Relaxed structures from a DFT study of Ru(CH2CHCHCH2)(PhEt) adsorbed on Ru(10-15) precovered with 5.9 NH per nm²

They can include metastable forms and reference structures, such as a clean host or a free molecule. Learned potentials proposed many of the starting structures, and made any amorphous part.

A slab (C12H26N10Ru101), relaxed in rev-vdW-DF2 with the first 50 atoms held:
149
Lattice="14.2115 0 0 -6.4626 11.9131 0 0 0 27.5" pbc="T T F"
Ru 7.378 0.919 6
Ru 6.086 3.301 6
Ru 4.793 5.684 6
Ru 3.501 8.067 6
Ru 2.208 10.449 6
Ru 0.273 0.148 6.134
Ru -1.02 2.53 6.134
Ru -2.312 4.913 6.134
Ru -3.605 7.296 6.134
Ru -4.897 9.678 6.134
Ru 4.793 1.058 6.803
Ru 3.501 3.441 6.803
Ru 2.208 5.824 6.803
Ru 0.916 8.206 6.803
Ru -0.377 10.589 6.803
Ru 11.899 0.287 6.937
Ru 10.607 2.67 6.937
Ru 9.314 5.053 6.937
Ru 8.022 7.435 6.937
Ru 6.729 9.818 6.937
Ru 2.208 1.198 7.607
Ru 0.916 3.581 7.607
Ru -0.377 5.963 7.607
Ru -1.669 8.346 7.607
Ru -2.962 10.729 7.607
Ru 9.314 0.427 7.741
Ru 8.022 2.81 7.741
Ru 6.729 5.192 7.741
Ru 5.437 7.575 7.741
Ru 4.144 9.957 7.741
Ru -0.377 1.338 8.41
Ru -1.669 3.72 8.41
Ru -2.962 6.103 8.41
Ru -4.254 8.485 8.41
Ru -5.547 10.868 8.41
Ru 6.729 0.567 8.544
Ru 5.437 2.949 8.544
Ru 4.144 5.332 8.544
Ru 2.852 7.714 8.544
Ru 1.559 10.097 8.544
Ru 11.25 1.477 9.214
Ru 9.957 3.86 9.214
Ru 8.665 6.242 9.214
Ru 7.372 8.625 9.214
Ru 6.08 11.008 9.214
Ru 4.144 0.706 9.348
Ru 2.852 3.089 9.348
Ru 1.559 5.471 9.348
Ru 0.267 7.854 9.348
Ru -1.026 10.237 9.348
Ru 8.653 1.617 10.013
Ru 7.398 4.003 10.036
Ru 6.086 6.404 10.01
Ru 4.805 8.754 9.999
Ru 3.515 11.168 10.044
Ru 1.564 0.841 10.111
Ru 0.271 3.239 10.131
Ru -1.014 5.601 10.131
Ru -2.315 7.989 10.107
Ru -3.622 10.378 10.12
Ru 6.066 1.723 10.798
Ru 4.787 4.141 10.8
Ru 3.514 6.523 10.792
Ru 2.188 8.898 10.777
Ru 0.889 11.292 10.774
Ru 13.184 0.987 10.931
Ru 11.913 3.379 10.922
Ru 10.606 5.745 10.917
Ru 8.026 10.514 10.946
Ru 9.292 8.151 10.974
Ru 3.457 1.862 11.582
Ru 2.179 4.249 11.593
Ru 0.868 6.659 11.59
Ru -0.439 9.027 11.598
Ru -1.67 11.419 11.59
Ru 10.611 1.094 11.827
Ru 5.418 10.709 11.827
Ru 9.33 3.55 11.857
Ru 8.05 5.869 11.864
Ru 6.728 8.283 11.867
Ru 0.939 2.025 12.296
Ru -2.964 9.179 12.319
Ru -4.236 11.562 12.349
Ru -0.259 4.46 12.363
Ru -1.623 6.857 12.371
Ru 6.653 3.567 12.465
Ru 2.728 10.768 12.456
Ru 7.809 1.157 12.609
Ru 3.983 8.393 12.633
Ru 5.345 5.926 12.666
Ru 10.1 6.966 13.137
N 9.463 2.039 13.191
Ru 12.596 2.221 13.156
N 6.998 6.844 13.246
N 5.625 9.291 13.2
Ru 8.827 9.403 13.233
Ru 7.493 11.83 13.176
Ru 5.401 1.364 13.332
Ru 4.127 3.799 13.332
Ru 11.36 4.667 13.281
Ru 2.888 6.191 13.343
Ru 1.532 8.518 13.255
Ru 0.234 10.946 13.34
N 11.861 0.304 13.371
N 9.217 4.963 13.365
H 9.804 2.218 14.145
N -1.169 3.907 14.074
Ru -2.39 10.816 14.142
H 11.361 0.048 14.237
H 8.747 4.707 14.246
N -2.455 6.465 14.169
H 7.318 6.986 14.212
H 5.906 9.47 14.167
N 4.412 5.439 14.412
N 3.063 7.912 14.373
N 4.73 2.544 14.702
C 1.138 0.611 14.897
H -0.86 8.656 14.912
H 1.078 1.7 14.995
H -0.739 4.177 14.966
H -2.056 6.666 15.093
C 2.452 0.037 15.239
C 1.294 10.162 15.179
H 3.357 8.076 15.345
C 7.864 10.322 15.264
H 2.323 10.524 15.28
C 7.715 11.76 15.257
H 4.691 5.618 15.384
C -5.066 9.68 15.429
C -1.529 9.311 15.478
C 0.248 11.08 15.532
H 5.181 2.812 15.587
H 1.153 9.134 15.552
H 6.991 9.735 15.578
H 13.32 0.32 15.746
H 3.146 0.775 15.661
C -3.939 10.597 15.684
H 6.979 0.176 15.858
H 10.007 7.745 15.874
H 8.246 7.781 15.862
C -1.067 10.586 15.908
H -2.281 8.779 16.061
C 9.138 8.355 16.176
H -3.387 10.396 16.605
H -1.566 11.111 16.731
C 9.1 8.506 17.705
H 8.23 9.104 18.019
H -4.209 9.005 18.086
H 9.033 7.522 18.192

A slab (C12H26N10Ru101), relaxed in rev-vdW-DF2 with the first 50 atoms held:
149
Lattice="14.2115 0 0 -6.4626 11.9131 0 0 0 27.5" pbc="T T F"
Ru 7.378 0.919 6
Ru 6.086 3.301 6
Ru 4.793 5.684 6
Ru 3.501 8.067 6
Ru 2.208 10.449 6
Ru 0.273 0.148 6.134
Ru -1.02 2.53 6.134
Ru -2.312 4.913 6.134
Ru -3.605 7.296 6.134
Ru -4.897 9.678 6.134
Ru 4.793 1.058 6.803
Ru 3.501 3.441 6.803
Ru 2.208 5.824 6.803
Ru 0.916 8.206 6.803
Ru -0.377 10.589 6.803
Ru 11.899 0.287 6.937
Ru 10.607 2.67 6.937
Ru 9.314 5.053 6.937
Ru 8.022 7.435 6.937
Ru 6.729 9.818 6.937
Ru 2.208 1.198 7.607
Ru 0.916 3.581 7.607
Ru -0.377 5.963 7.607
Ru -1.669 8.346 7.607
Ru -2.962 10.729 7.607
Ru 9.314 0.427 7.741
Ru 8.022 2.81 7.741
Ru 6.729 5.192 7.741
Ru 5.437 7.575 7.741
Ru 4.144 9.957 7.741
Ru -0.377 1.338 8.41
Ru -1.669 3.72 8.41
Ru -2.962 6.103 8.41
Ru -4.254 8.485 8.41
Ru -5.547 10.868 8.41
Ru 6.729 0.567 8.544
Ru 5.437 2.949 8.544
Ru 4.144 5.332 8.544
Ru 2.852 7.714 8.544
Ru 1.559 10.097 8.544
Ru 11.25 1.477 9.214
Ru 9.957 3.86 9.214
Ru 8.665 6.242 9.214
Ru 7.372 8.625 9.214
Ru 6.08 11.008 9.214
Ru 4.144 0.706 9.348
Ru 2.852 3.089 9.348
Ru 1.559 5.471 9.348
Ru 0.267 7.854 9.348
Ru -1.026 10.237 9.348
Ru 8.655 1.617 10.022
Ru 7.393 4.001 10.034
Ru 6.082 6.405 10.007
Ru 4.809 8.755 9.997
Ru 3.512 11.164 10.044
Ru 1.563 0.842 10.113
Ru 0.274 3.239 10.136
Ru -1.011 5.606 10.129
Ru -2.313 7.993 10.105
Ru -3.616 10.383 10.124
Ru 6.058 1.734 10.769
Ru 4.79 4.146 10.773
Ru 3.519 6.528 10.799
Ru 2.192 8.903 10.79
Ru 0.899 11.289 10.787
Ru 13.183 0.986 10.93
Ru 11.913 3.38 10.925
Ru 10.604 5.746 10.915
Ru 9.296 8.15 10.979
Ru 8.025 10.511 10.954
Ru 3.432 1.86 11.608
Ru 2.167 4.252 11.586
Ru 0.871 6.665 11.598
Ru -0.432 9.016 11.592
Ru -1.677 11.416 11.6
Ru 10.632 1.089 11.818
Ru 5.418 10.708 11.823
Ru 9.342 3.556 11.86
Ru 8.042 5.867 11.87
Ru 6.727 8.279 11.87
Ru 0.932 2.027 12.304
Ru -2.952 9.192 12.319
Ru -4.24 11.552 12.347
Ru -0.252 4.466 12.361
Ru -1.625 6.857 12.361
Ru 6.629 3.544 12.517
Ru 2.728 10.788 12.469
Ru 3.994 8.389 12.633
Ru 7.862 1.192 12.673
Ru 5.346 5.899 12.666
Ru 10.105 6.962 13.137
Ru 5.344 1.384 13.244
N 9.556 2.045 13.185
Ru 12.608 2.217 13.161
Ru 4.052 3.783 13.211
N 6.985 6.84 13.249
N 5.631 9.296 13.199
Ru 8.838 9.399 13.246
Ru 7.514 11.825 13.181
Ru 11.367 4.672 13.282
Ru 2.885 6.193 13.344
Ru 1.553 8.534 13.279
Ru 0.199 10.915 13.328
N 11.879 0.297 13.366
N 9.231 4.976 13.365
H 9.877 2.233 14.145
N 6.916 2.318 14.108
N -1.161 3.908 14.073
H 11.37 0.045 14.228
H 8.754 4.714 14.24
N -2.441 6.47 14.164
H 7.299 6.984 14.218
H 5.906 9.478 14.168
Ru -2.418 10.857 14.159
N 4.411 5.337 14.397
N 3.093 7.9 14.377
H -0.873 8.68 14.89
C 1.036 0.528 14.977
H -0.726 4.177 14.962
H 0.903 1.604 15.126
H 7.232 2.485 15.071
H -2.035 6.671 15.086
C 1.325 10.096 15.154
C 2.389 0.032 15.3
H 3.389 8.07 15.348
C 7.906 10.16 15.269
H 2.361 10.44 15.262
C 7.66 11.587 15.269
H 4.699 5.529 15.364
C -1.52 9.348 15.466
C -4.99 9.616 15.472
C 0.308 11.058 15.493
H 1.153 9.089 15.573
H 7.073 9.507 15.561
H 3.043 0.796 15.737
C -3.922 10.597 15.736
H 7.081 0.146 15.808
H 13.225 0.075 15.753
H -4.013 7.732 15.905
H 8.443 7.655 15.859
C -1.018 10.614 15.883
H -2.255 8.827 16.078
C 9.289 8.282 16.197
H -3.346 10.422 16.648
H -1.493 11.157 16.709
C 9.216 8.414 17.726
H 8.3 8.943 18.032
H -4.138 8.973 18.126
H 9.214 7.422 18.202

A slab (C12H26N10Ru101), relaxed in rev-vdW-DF2 with the first 50 atoms held:
149
Lattice="14.2115 0 0 -6.4626 11.9131 0 0 0 27.5" pbc="T T F"
Ru 7.378 0.919 6
Ru 6.086 3.301 6
Ru 4.793 5.684 6
Ru 3.501 8.067 6
Ru 2.208 10.449 6
Ru 0.273 0.148 6.134
Ru -1.02 2.53 6.134
Ru -2.312 4.913 6.134
Ru -3.605 7.296 6.134
Ru -4.897 9.678 6.134
Ru 4.793 1.058 6.803
Ru 3.501 3.441 6.803
Ru 2.208 5.824 6.803
Ru 0.916 8.206 6.803
Ru -0.377 10.589 6.803
Ru 11.899 0.287 6.937
Ru 10.607 2.67 6.937
Ru 9.314 5.053 6.937
Ru 8.022 7.435 6.937
Ru 6.729 9.818 6.937
Ru 2.208 1.198 7.607
Ru 0.916 3.581 7.607
Ru -0.377 5.963 7.607
Ru -1.669 8.346 7.607
Ru -2.962 10.729 7.607
Ru 9.314 0.427 7.741
Ru 8.022 2.81 7.741
Ru 6.729 5.192 7.741
Ru 5.437 7.575 7.741
Ru 4.144 9.957 7.741
Ru -0.377 1.338 8.41
Ru -1.669 3.72 8.41
Ru -2.962 6.103 8.41
Ru -4.254 8.485 8.41
Ru -5.547 10.868 8.41
Ru 6.729 0.567 8.544
Ru 5.437 2.949 8.544
Ru 4.144 5.332 8.544
Ru 2.852 7.714 8.544
Ru 1.559 10.097 8.544
Ru 11.25 1.477 9.214
Ru 9.957 3.86 9.214
Ru 8.665 6.242 9.214
Ru 7.372 8.625 9.214
Ru 6.08 11.008 9.214
Ru 4.144 0.706 9.348
Ru 2.852 3.089 9.348
Ru 1.559 5.471 9.348
Ru 0.267 7.854 9.348
Ru -1.026 10.237 9.348
Ru 8.668 1.624 10.023
Ru 7.364 3.991 9.996
Ru 6.089 6.394 10.027
Ru 4.78 8.768 9.982
Ru 3.51 11.142 10.003
Ru 1.582 0.829 10.091
Ru 0.266 3.237 10.098
Ru -1.035 5.62 10.101
Ru -2.31 7.979 10.126
Ru -3.604 10.384 10.116
Ru 6.064 1.747 10.79
Ru 3.501 6.53 10.809
Ru 2.225 8.908 10.798
Ru 0.912 11.283 10.798
Ru 13.146 0.964 10.94
Ru 4.773 4.11 10.85
Ru 10.593 5.756 10.916
Ru 8.011 10.53 10.923
Ru 11.903 3.377 10.967
Ru 9.296 8.097 10.974
Ru 3.459 1.897 11.585
Ru 2.203 4.243 11.57
Ru 0.855 6.631 11.618
Ru -0.438 8.974 11.634
Ru 10.554 1.106 11.726
Ru 9.321 3.505 11.73
Ru 8.001 5.897 11.706
Ru -1.744 11.417 11.685
Ru 6.731 8.244 11.757
Ru 5.404 10.679 11.772
Ru 0.871 2.059 12.319
Ru -2.982 9.158 12.301
Ru -0.303 4.375 12.369
Ru -1.644 6.777 12.379
Ru -4.333 11.552 12.357
Ru 8.079 1.243 12.51
Ru 5.44 5.973 12.48
Ru 6.755 3.741 12.562
Ru 4.09 8.345 12.621
Ru 2.796 10.876 12.555
Ru 8.733 9.369 13.133
Ru 12.662 2.248 13.223
N 5.748 9.28 13.194
Ru 7.416 11.743 13.155
Ru 11.208 4.468 13.259
Ru 2.813 6.238 13.309
Ru 0.264 10.834 13.289
Ru 5.402 1.38 13.401
Ru 4.088 3.78 13.402
Ru 9.891 7.006 13.397
Ru 1.661 8.648 13.353
N -1.581 11.414 13.734
N 7.084 2.294 13.882
N 0.175 3.113 13.869
Ru 8.684 4.754 14.086
N -2.555 6.246 14.056
H 6.003 9.451 14.174
N -5.154 11.117 14.162
N 1.888 10.408 14.333
N 3.187 7.864 14.388
H -2.28 11.046 14.392
H 6.514 6.456 14.646
H 9.436 2.201 14.655
N 4.293 2.33 14.659
N 3.125 4.907 14.656
H 7.81 8.534 14.725
H 10.98 0.691 14.798
H 0.551 3.328 14.8
C 8.391 7.574 14.843
H 7.345 2.443 14.864
C 11.943 1.156 15.018
H -2.232 6.384 15.021
C 7.56 6.368 14.984
H -4.832 11.334 15.113
C 9.553 3.142 15.215
H 3.561 1.968 15.285
C 12.035 2.538 15.339
C 10.977 3.543 15.283
H 2.231 10.59 15.282
H 3.483 8.041 15.355
H 12.687 0.483 15.466
H 3.408 5.045 15.635
C 9.625 7.642 15.577
H -4.09 8.61 15.671
H 6.064 4.22 15.771
H -1.281 2.855 15.883
H 11.179 4.375 15.97
C 7.843 5.406 16.024
H 9.067 3.061 16.203
C 6.714 4.572 16.589
C 9.893 6.662 16.599
C 9.02 5.632 16.831
H 7.126 3.673 17.082
H 5.417 6.243 17.116
H -3.429 6.775 17.222
H 9.223 4.93 17.645
C 5.869 5.361 17.598
H 5.056 4.74 18.005
H 6.48 5.72 18.44

A slab (C12H26N10Ru101), relaxed in rev-vdW-DF2 with the first 50 atoms held:
149
Lattice="14.2115 0 0 -6.4626 11.9131 0 0 0 27.5" pbc="T T F"
Ru 7.378 0.919 6
Ru 6.086 3.301 6
Ru 4.793 5.684 6
Ru 3.501 8.067 6
Ru 2.208 10.449 6
Ru 0.273 0.148 6.134
Ru -1.02 2.53 6.134
Ru -2.312 4.913 6.134
Ru -3.605 7.296 6.134
Ru -4.897 9.678 6.134
Ru 4.793 1.058 6.803
Ru 3.501 3.441 6.803
Ru 2.208 5.824 6.803
Ru 0.916 8.206 6.803
Ru -0.377 10.589 6.803
Ru 11.899 0.287 6.937
Ru 10.607 2.67 6.937
Ru 9.314 5.053 6.937
Ru 8.022 7.435 6.937
Ru 6.729 9.818 6.937
Ru 2.208 1.198 7.607
Ru 0.916 3.581 7.607
Ru -0.377 5.963 7.607
Ru -1.669 8.346 7.607
Ru -2.962 10.729 7.607
Ru 9.314 0.427 7.741
Ru 8.022 2.81 7.741
Ru 6.729 5.192 7.741
Ru 5.437 7.575 7.741
Ru 4.144 9.957 7.741
Ru -0.377 1.338 8.41
Ru -1.669 3.72 8.41
Ru -2.962 6.103 8.41
Ru -4.254 8.485 8.41
Ru -5.547 10.868 8.41
Ru 6.729 0.567 8.544
Ru 5.437 2.949 8.544
Ru 4.144 5.332 8.544
Ru 2.852 7.714 8.544
Ru 1.559 10.097 8.544
Ru 11.25 1.477 9.214
Ru 9.957 3.86 9.214
Ru 8.665 6.242 9.214
Ru 7.372 8.625 9.214
Ru 6.08 11.008 9.214
Ru 4.144 0.706 9.348
Ru 2.852 3.089 9.348
Ru 1.559 5.471 9.348
Ru 0.267 7.854 9.348
Ru -1.026 10.237 9.348
Ru 8.665 1.627 10.03
Ru 7.363 3.995 10.009
Ru 6.095 6.388 10.009
Ru 4.772 8.763 9.985
Ru 3.503 11.152 9.997
Ru 1.594 0.837 10.098
Ru 0.274 3.242 10.084
Ru -1.043 5.613 10.091
Ru -2.306 7.984 10.125
Ru -3.596 10.39 10.115
Ru 6.066 1.754 10.794
Ru 4.798 4.131 10.806
Ru 3.487 6.526 10.788
Ru 2.196 8.899 10.796
Ru 0.913 11.287 10.798
Ru 13.14 0.961 10.929
Ru 10.587 5.755 10.918
Ru 8.002 10.515 10.924
Ru 11.899 3.368 10.964
Ru 9.299 8.092 10.974
Ru 2.19 4.294 11.609
Ru 0.834 6.62 11.583
Ru -0.418 8.976 11.645
Ru 10.556 1.105 11.724
Ru 3.439 1.87 11.679
Ru 9.333 3.51 11.72
Ru 8.008 5.904 11.717
Ru -1.743 11.403 11.683
Ru 6.728 8.25 11.762
Ru 5.405 10.686 11.761
Ru 0.828 2.055 12.292
Ru -2.978 9.161 12.3
Ru -4.355 11.512 12.348
Ru -0.308 4.381 12.36
Ru -1.635 6.768 12.37
Ru 8.102 1.241 12.525
Ru 5.374 6.005 12.536
Ru 4.122 8.407 12.481
Ru 6.805 3.744 12.596
Ru 2.795 10.807 12.55
Ru 8.724 9.346 13.139
Ru 12.656 2.241 13.218
N 5.737 9.3 13.198
Ru 7.415 11.739 13.159
Ru 4.11 3.881 13.327
Ru 11.225 4.468 13.255
Ru 2.932 6.185 13.326
Ru 1.617 8.633 13.343
Ru 0.298 10.834 13.32
Ru 5.437 1.417 13.355
Ru 9.942 7.003 13.389
N 3.58 2.033 13.724
N -1.525 11.438 13.734
N 7.109 2.279 13.931
N 0.169 3.115 13.862
Ru 8.733 4.753 14.113
N -2.511 6.228 14.058
H 5.987 9.472 14.18
N -5.162 11.091 14.172
H 2.882 1.599 14.341
N 4.537 5.524 14.355
N 1.94 10.366 14.352
H -2.263 11.115 14.373
H 10.944 0.66 14.737
H 9.48 2.213 14.661
N 2.181 7.349 14.676
H 0.509 3.32 14.809
H 6.696 6.456 14.766
H 7.917 8.557 14.789
H 7.442 2.416 14.891
C 8.532 7.614 14.91
C 11.924 1.082 14.968
H -2.181 6.361 15.022
C 7.736 6.398 15.097
H -4.859 11.261 15.139
C 9.63 3.15 15.222
C 12.079 2.446 15.333
C 11.068 3.502 15.274
H 4.824 5.686 15.326
H 2.257 10.587 15.301
H 12.642 0.36 15.386
H 2.66 7.603 15.553
C 9.791 7.717 15.587
H -3.919 8.686 15.621
H -1.231 2.703 15.9
H 6.332 4.212 15.973
H 11.309 4.325 15.959
C 8.095 5.445 16.122
H 9.166 3.072 16.221
C 10.126 6.758 16.607
C 7.009 4.597 16.756
C 9.296 5.704 16.88
H 7.461 3.716 17.243
H -3.177 6.908 17.196
H 5.731 6.273 17.343
H 9.547 5.019 17.695
C 6.201 5.385 17.797
H 5.407 4.765 18.238
H 6.851 5.742 18.61

A slab (C12H26N10Ru101), relaxed in rev-vdW-DF2 with the first 50 atoms held:
149
Lattice="14.2115 0 0 -6.4626 11.9131 0 0 0 27.5" pbc="T T F"
Ru 7.378 0.919 6
Ru 6.086 3.301 6
Ru 4.793 5.684 6
Ru 3.501 8.067 6
Ru 2.208 10.449 6
Ru 0.273 0.148 6.134
Ru -1.02 2.53 6.134
Ru -2.312 4.913 6.134
Ru -3.605 7.296 6.134
Ru -4.897 9.678 6.134
Ru 4.793 1.058 6.803
Ru 3.501 3.441 6.803
Ru 2.208 5.824 6.803
Ru 0.916 8.206 6.803
Ru -0.377 10.589 6.803
Ru 11.899 0.287 6.937
Ru 10.607 2.67 6.937
Ru 9.314 5.053 6.937
Ru 8.022 7.435 6.937
Ru 6.729 9.818 6.937
Ru 2.208 1.198 7.607
Ru 0.916 3.581 7.607
Ru -0.377 5.963 7.607
Ru -1.669 8.346 7.607
Ru -2.962 10.729 7.607
Ru 9.314 0.427 7.741
Ru 8.022 2.81 7.741
Ru 6.729 5.192 7.741
Ru 5.437 7.575 7.741
Ru 4.144 9.957 7.741
Ru -0.377 1.338 8.41
Ru -1.669 3.72 8.41
Ru -2.962 6.103 8.41
Ru -4.254 8.485 8.41
Ru -5.547 10.868 8.41
Ru 6.729 0.567 8.544
Ru 5.437 2.949 8.544
Ru 4.144 5.332 8.544
Ru 2.852 7.714 8.544
Ru 1.559 10.097 8.544
Ru 11.25 1.477 9.214
Ru 9.957 3.86 9.214
Ru 8.665 6.242 9.214
Ru 7.372 8.625 9.214
Ru 6.08 11.008 9.214
Ru 4.144 0.706 9.348
Ru 2.852 3.089 9.348
Ru 1.559 5.471 9.348
Ru 0.267 7.854 9.348
Ru -1.026 10.237 9.348
Ru 8.681 1.639 10.019
Ru 7.378 3.993 9.994
Ru 6.097 6.391 10.033
Ru 4.787 8.771 10.012
Ru 3.516 11.133 10.014
Ru 1.574 0.831 10.142
Ru 0.264 3.238 10.121
Ru -1.027 5.612 10.132
Ru -2.3 7.985 10.119
Ru -3.626 10.392 10.134
Ru 6.082 1.762 10.791
Ru 4.792 4.13 10.79
Ru 3.485 6.526 10.775
Ru 2.213 8.906 10.795
Ru 0.896 11.29 10.767
Ru 13.166 0.97 10.938
Ru 11.865 3.357 10.942
Ru 10.61 5.762 10.925
Ru 9.28 8.119 10.939
Ru 8.027 10.527 10.938
Ru 3.462 1.888 11.605
Ru 2.141 4.227 11.606
Ru 0.864 6.63 11.597
Ru -0.429 9.034 11.616
Ru -1.738 11.386 11.601
Ru 10.562 1.093 11.747
Ru 9.358 3.474 11.799
Ru 7.997 5.909 11.826
Ru 6.747 8.236 11.831
Ru 5.411 10.683 11.836
Ru 0.904 2.045 12.313
Ru -2.958 9.181 12.307
Ru -0.293 4.428 12.375
Ru -1.605 6.871 12.369
Ru -4.154 11.628 12.382
Ru 7.977 1.212 12.461
Ru 5.314 5.968 12.48
Ru 2.697 10.812 12.535
Ru 4.021 8.299 12.649
Ru 6.598 3.571 12.658
Ru 5.45 1.391 13.25
Ru 12.545 2.165 13.185
N 8.293 4.431 13.195
Ru 11.385 4.62 13.214
Ru 2.805 6.151 13.222
Ru 9.983 7.014 13.189
N 5.654 9.223 13.197
Ru 8.764 9.326 13.208
Ru 0.258 10.943 13.223
Ru 7.404 11.791 13.21
Ru 4.152 3.811 13.274
Ru 1.599 8.616 13.345
N 11.858 0.27 13.404
N 7.992 7.432 13.424
N -1.176 3.849 14.087
N -2.572 6.438 14.083
N -5.138 11.11 14.056
H 11.323 0 14.238
H 8.591 4.627 14.158
H 5.989 9.395 14.155
H 7.47 7.142 14.262
N 1.826 10.392 14.341
N 5.645 3.039 14.393
N 3.113 7.736 14.39
H -0.722 4.022 14.992
H -2.207 6.736 15.003
H -4.73 11.327 14.973
H -0.083 6.812 15.21
H -2.704 9.589 15.223
H 2.165 10.568 15.293
H 5.925 3.188 15.368
H 3.39 7.91 15.363
H -0.737 10.945 15.576
H -4.131 7.739 16.095
C -0.013 6.887 16.303
H 1.014 8.779 16.303
C -2.73 9.39 16.301
H 4.755 0.215 16.434
C -1.052 11.25 16.596
H -1.369 5.208 16.737
H 7.225 0.488 16.82
C -3.527 8.325 16.796
C 0.661 7.973 16.953
C -0.716 5.981 17.156
C -1.895 10.139 17.174
C 0.173 11.675 17.399
Ru -1.439 7.969 17.498
H 0.815 10.811 17.631
H 1.294 7.788 17.827
C -3.553 8.043 18.189
H 6.36 0.243 18.349
C -0.648 6.255 18.562
H 10.067 7.212 18.573
C -1.926 9.856 18.58
H 0.315 6.479 19.028
C -2.751 8.817 19.074
H -1.333 5.704 19.213
H -1.288 10.41 19.266
H -2.725 8.57 20.136

A slab (C12H26N10Ru101), relaxed in rev-vdW-DF2 with the first 50 atoms held:
149
Lattice="14.2115 0 0 -6.4626 11.9131 0 0 0 27.5" pbc="T T F"
Ru 7.378 0.919 6
Ru 6.086 3.301 6
Ru 4.793 5.684 6
Ru 3.501 8.067 6
Ru 2.208 10.449 6
Ru 0.273 0.148 6.134
Ru -1.02 2.53 6.134
Ru -2.312 4.913 6.134
Ru -3.605 7.296 6.134
Ru -4.897 9.678 6.134
Ru 4.793 1.058 6.803
Ru 3.501 3.441 6.803
Ru 2.208 5.824 6.803
Ru 0.916 8.206 6.803
Ru -0.377 10.589 6.803
Ru 11.899 0.287 6.937
Ru 10.607 2.67 6.937
Ru 9.314 5.053 6.937
Ru 8.022 7.435 6.937
Ru 6.729 9.818 6.937
Ru 2.208 1.198 7.607
Ru 0.916 3.581 7.607
Ru -0.377 5.963 7.607
Ru -1.669 8.346 7.607
Ru -2.962 10.729 7.607
Ru 9.314 0.427 7.741
Ru 8.022 2.81 7.741
Ru 6.729 5.192 7.741
Ru 5.437 7.575 7.741
Ru 4.144 9.957 7.741
Ru -0.377 1.338 8.41
Ru -1.669 3.72 8.41
Ru -2.962 6.103 8.41
Ru -4.254 8.485 8.41
Ru -5.547 10.868 8.41
Ru 6.729 0.567 8.544
Ru 5.437 2.949 8.544
Ru 4.144 5.332 8.544
Ru 2.852 7.714 8.544
Ru 1.559 10.097 8.544
Ru 11.25 1.477 9.214
Ru 9.957 3.86 9.214
Ru 8.665 6.242 9.214
Ru 7.372 8.625 9.214
Ru 6.08 11.008 9.214
Ru 4.144 0.706 9.348
Ru 2.852 3.089 9.348
Ru 1.559 5.471 9.348
Ru 0.267 7.854 9.348
Ru -1.026 10.237 9.348
Ru 8.662 1.628 10.019
Ru 7.368 4.007 10.018
Ru 6.09 6.372 10
Ru 4.788 8.755 10.023
Ru 3.512 11.163 10.041
Ru 1.566 0.85 10.138
Ru 0.283 3.225 10.14
Ru -1.019 5.611 10.121
Ru -3.592 10.378 10.146
Ru -2.312 8.012 10.168
Ru 0.911 11.276 10.745
Ru 6.068 1.768 10.759
Ru 4.781 4.131 10.81
Ru 3.489 6.527 10.773
Ru 2.185 8.924 10.751
Ru 13.176 0.969 10.934
Ru 11.896 3.374 10.917
Ru 10.603 5.754 10.932
Ru 9.297 8.134 10.934
Ru 7.983 10.5 10.911
Ru 3.458 1.871 11.615
Ru 2.174 4.245 11.617
Ru 0.839 6.648 11.598
Ru -0.376 9.03 11.635
Ru -1.667 11.435 11.648
Ru 10.626 1.124 11.767
Ru 6.678 8.298 11.826
Ru 5.396 10.623 11.751
Ru 9.357 3.493 11.871
Ru 8.046 5.897 11.87
Ru 1.014 2.061 12.352
Ru -0.303 4.449 12.394
Ru -1.615 6.823 12.367
Ru -2.911 9.265 12.441
Ru -4.269 11.557 12.361
Ru 7.914 1.177 12.5
Ru 6.654 3.547 12.528
Ru 3.952 8.442 12.484
Ru 2.847 10.747 12.545
Ru 5.272 5.975 12.621
Ru 12.586 2.224 13.237
Ru 2.829 6.185 13.238
N 6.917 6.88 13.209
Ru 10.069 7.002 13.205
Ru 8.653 9.385 13.181
Ru 7.384 11.662 13.173
Ru 5.389 1.428 13.306
N 10.507 2.533 13.327
N 8.249 4.423 13.258
Ru 11.365 4.565 13.277
Ru 1.562 8.484 13.313
Ru 4.169 3.8 13.421
N 6.639 9.79 13.399
Ru 0.228 10.899 13.401
N 0.057 1.465 14.001
N 1.939 11.817 13.976
N -2.512 6.335 14.112
N -3.96 8.774 14.129
H 10.021 2.279 14.196
N -1.147 3.95 14.166
H 8.576 4.592 14.219
H 7.203 7.069 14.18
H 6.099 9.525 14.233
Ru -2.293 11.276 14.16
N 4.364 5.59 14.367
H 8.721 0.018 14.947
H 0.467 1.705 14.908
H -1.472 8.743 14.865
H -2.125 6.501 15.05
H -0.792 4.132 15.113
H -3.608 8.945 15.076
H 0.061 7.169 15.167
C 1.056 7.618 15.24
H 4.678 5.773 15.33
C -1.304 9.723 15.33
C 4.894 2.942 15.426
C 1.198 9.03 15.402
C 0.139 10.048 15.398
C 5.458 1.604 15.49
C 3.483 3.108 15.634
H 5.576 3.763 15.664
H 1.809 6.969 15.701
H 6.521 1.547 15.753
H 2.162 9.382 15.788
C 2.68 1.982 15.851
H 3.066 4.086 15.874
C 4.621 0.492 15.957
C 3.194 0.678 16.013
H 1.628 2.154 16.098
H 0.381 10.889 16.066
H -1.817 9.78 16.311
H -5.178 11.647 16.296
H -3.819 10.553 16.508
C -4.158 11.58 16.712
H -1.389 11.725 16.687
C -4.187 11.796 18.233
H 1.897 0.886 18.479
H -4.833 11.053 18.724
H -3.178 11.707 18.662
